DFT results

r2SCAN+rVV10 gives As<sub>4</sub>In<sub>4</sub>Te<sub>5</sub>Zn<sub>5</sub> (Cmc2<sub>1</sub>) a mass per unit volume of 5.65 g cm⁻³, an energy relative to competing phases of 9 meV atom⁻¹ and a cohesive energy of 2.88 eV atom⁻¹.

r2SCAN predicts that AlBiO<sub>6</sub>Te(0 0 1) surface (Pna2<sub>1</sub>) has a surface energy γ of 1.01 J m⁻².

r2SCAN+rVV10 predicts that Bi<sub>2</sub>LiTe<sub>4</sub> (R-3m) has a magnetic moment of 0.00 μ_B/atom.

LAK predicts that ordered Mg<sub>0.5</sub>Zn<sub>0.5</sub>P<sub>2</sub> (P4<sub>1</sub>) has a mass per unit volume of 2.72 g cm⁻³ and an energy relative to competing phases of 20 meV atom⁻¹.

r2SCAN gives AgNiO<sub>4</sub>V (P4<sub>1</sub>22) an atomic volume of 11.3 A^3/atom.

r2SCAN gives Fe<sub>2</sub>MnNbSn<sub>8</sub>(1 1 0) surface (P422) a r2SCAN molecular adsorption energy of H<sub>2</sub> of -0.31 eV.

r2SCAN gives ClMoSe (F-43m) a ΔH<sub>f</sub> of -0.90 eV atom⁻¹.

HSE06 gives CeGe7O16 (No. 5) a calculated electronic band gap of 4.43 eV.

PBEsol predicts that Hf<sub>2</sub>Sc<sub>6</sub>Zr(1 0 4) surface (Amm2) has a surface energy γ of 1.57 J m⁻².

r2SCAN gives NiIrAs2Se2 (Pc) a largest atomic magnetic moment of 0.70 μ_B, a saturation magnetisation μ_0M_s of 0.00 T, an absolute spin polarisation at the Fermi level of 0.00 % and an E(lowest non-FM order) − E(FM) of -48 meV per magnetic atom.

r2SCAN gives Ba4MnRh4Cu (P2/m) a ΔH<sub>f</sub> of -0.22 eV atom⁻¹.

HSE06, as a correction to r2SCAN+rVV10 predicts that K<sub>5</sub>SbTe(0001) surface (P6<sub>3</sub>/mmc) has a HSE06 depth of the valence band maximum below the vacuum level of 2.51 eV and an E<sub>vac</sub> − E<sub>CBM</sub> (HSE06, most stable face) of 1.24 eV.